1. InGaZnO4 in a low-density amorphous state at 4.75 g/cm³, 9 O atoms (those within 4 Å of the defect) at interstitial H (charge -1; as H on metal; nearest metals Ga at 1.7 Å, Zn at 1.8 Å, Ga at 3.1 Å, In at 3.4 Å and In at 3.5 Å): r²SCAN (remark: not checked against measurements; a learned potential made the glass; usually not the lowest form at this charge; without the cell's charged background, about 0.2 eV higher per unit of positive charge) average initial-state O 1s core-level binding energy shift relative to the same atoms in the defect-free structure -0.42 eV